* cleavage of SiH3Cl* into SiH2Cl* + H* on a TaSi2(10-12) slab terminated by Si and pre-covered by 7.9 CH3 per nm², in-plane cell area 1.53 nm²: r2SCAN+rVV10//rev-vdW-DF2 (remark: the same calculation in rev-vdW-DF2 missed its lab check on clean surfaces' barriers; the layer has a lower arrangement that the search missed; the surface itself rearranges) ΔETS relative to the clean surface (gas-phase reference for both) 0.59 eV
* splitting of surface-bound HCOOH into surface-bound HCOO and one hydrogen adatom on rhodium (111) precovered with methylcyclopentadienyl at an areal density of 1.9 nm⁻², in-plane cell area 1.57 nm²: r2SCAN+rVV10//rev-vdW-DF2 (remark: the same calculation in rev-vdW-DF2 missed its lab check on clean surfaces' barriers; the slab's lower magnetic state isn't used; the clean surface's cell may differ in width) ΔETS relative to the clean surface (gas-phase reference for both) -0.09 eV
* reaction RuCl4* + Si* → RuCl3* + SiCl* on Ru/Si-terminated CsCl-type RuSi(110) precovered with 14.4 Si per nm², in-plane cell area 0.97 nm²: optB88-vdW//rev-vdW-DF2 (remark: the same calculation in rev-vdW-DF2 missed its lab check on clean surfaces' barriers; the surface itself rearranges; only an estimate, as no saddle converged; it binds differently on the clean surface) ΔETS relative to the clean surface (gas-phase reference for both) 2.53 eV
* CH3CH(CH3)OH(ad) → CH3C(CH3)OH(ad) + H(ad) on EtCp/Ir(111) (EtCp precoverage 1.9 × 10¹⁴ cm⁻²), in-plane cell area 1.61 nm²: RPBE//rev-vdW-DF2 (remark: it binds differently on the clean surface; the clean surface's cell may differ in width) ΔETS relative to the clean surface (gas-phase reference for both) 0.10 eV
* Al(C2H5)3* → Al(C2H5)2* + C2H5* on the (001) face of θ-CuAl2, Al-terminated, with 1.1 hfac nm⁻² preadsorbed, 1.83 nm² cell, hfac: hexafluoroacetylacetonate: optB88-vdW//rev-vdW-DF2 (remark: the same calculation in rev-vdW-DF2 missed its lab check on clean surfaces' barriers; the surface itself rearranges; the clean surface's cell may differ in width) ΔETS relative to the clean surface (gas-phase reference for both) -0.35 eV
* MoCl4* + Al* → MoCl3* + AlCl* on Mo(110) predosed to 14.3 Al per nm², in-plane cell area 1.12 nm²: optB88-vdW//rev-vdW-DF2 (remark: the same calculation in rev-vdW-DF2 missed its lab check on clean surfaces' barriers; the clean surface's value is doubtful; the barrier may be too low, as DFT didn't follow the whole path) ΔETS relative to the clean surface (gas-phase reference for both) 2.70 eV
* the reaction Si2H6* → SiH3SiH2* + H* on Ni/Si-terminated NiSi(111) precovered with 8.6 CO per nm², 1.16 nm² cell: optB88-vdW//rev-vdW-DF2 (remark: the same calculation in rev-vdW-DF2 missed its lab check on clean surfaces' barriers; the surface itself rearranges; the layer rearranges into a higher form than its reference, and a lower one may exist; it binds differently on the clean surface; the clean surface's value is doubtful) ΔETS relative to the clean surface (gas-phase reference for both) 1.18 eV
* AlH(CH3)2(ads) → AlH(CH3)(ads) + CH3(ads) on Al3Ta(110) (Al termination, Br precoverage 7.2 nm⁻²), in-plane cell area 1.4 nm²: RPBE//rev-vdW-DF2 (remark: the layer has a lower arrangement that the search missed; the surface itself rearranges; counts from the reactant's rearranged layer; the top may be too high, as its layer is in a higher form than the reactant's; may include a further rebuilding of the surface; it binds differently on the clean surface) ΔETS relative to the clean surface (gas-phase reference for both) 1.21 eV